DFT results

[PET-OMAD-S+D3(BJ) (machine-learned potential)] Mo₂S₃Se₄TeW₂ in Pm: ΔHf = -0.7 eV per atom
[r²SCAN+D3(BJ)-ATM] NbS₄Se₂TaW in Cm (remark: doubtful: it includes the strain energy of another functional's geometry): ΔHf = -1.1 eV per atom
[DFT (LDA)] HfSeTe in P3m1, sheet, 1 layer: ΔHf = -1.0 eV per atom
[DFT-r2SCAN] GeSeSnTe in R3m: ΔHf = -0.2 eV per atom
[DFT-PBE] Al₂Ga₂NP₃ in Pm: ΔHf = -0.4 eV per atom
[PBE+D3(BJ)] Ga₅InS₂Se₄ in Cm, two-dimensional crystal, 1 layer: ΔHf = -0.5 eV per atom
[DFT-PBE] Si₂TaTi in Cmmm (remark: doubtful: it includes the strain energy of another functional's geometry): ΔHf = -0.4 eV per atom
[MACE-MPA-0 (machine-learned potential)] CoPW in Pnma: ΔHf = -0.5 eV per atom
[vdW-DF2] Al₃CuNiPt in R3m (remark: doubtful: it includes the strain energy of another functional's geometry): ΔHf = -0.4 eV per atom
[DFT-r2SCAN] TaNb5N6 in P-6m2: ΔHf = -1.4 eV per atom
[optB88-vdW] Ti2Cl3Br3 in R3 (remark: doubtful: it includes the strain energy of another functional's geometry): ΔHf = -1.8 eV per atom
[DFT-PBEsol] Hg₅Se₃Te₃Zn in Cm: ΔHf = -0.2 eV per atom
[r²SCAN+rVV10] SnTa₃ in Pm3̄n: ΔHf = -0.1 eV per atom
[DFT-PBEsol] TiW in Cmmm: ΔHf = 0.0 eV per atom
[DFT-r2SCAN] Ta2W4CN5 in Cm: ΔHf = -0.5 eV per atom
[WC] Ba₂H₆LiNaPd₂ in P3̄m1: ΔHf = -0.5 eV per atom
[PET-OMAD-S (machine-learned potential)] PbSSnTe in R3m: ΔHf = -0.4 eV per atom
[DFT-PBE] GdSb₂Y in R3̄m: ΔHf = -1.2 eV per atom
[WC] GeO₄Sn in Pmmm (remark: doubtful: it includes the strain energy of another functional's geometry): ΔHf = -1.7 eV per atom
[DFT-PBEsol] N₅NbTi₄ in Immm: ΔHf = -1.8 eV per atom
[PET-MAD-S 1.6 (machine-learned potential)] KSrCl3 in P4/mbm: ΔHf = -2.6 eV per atom
[DFT-r2SCAN] Pb8SeS3Te4 in I4/mmm: ΔHf = -0.5 eV per atom
[r²SCAN+rVV10] wulfenite (MoO₄Pb): ΔHf = -2.0 eV per atom [observed: formation enthalpy = -1051.9 kJ/mol (wulfenite, 298.15 K)]
[WC] Br₂Cl₄LiNa₅ in C2 (remark: doubtful: it includes the strain energy of another functional's geometry): ΔHf = -1.8 eV per atom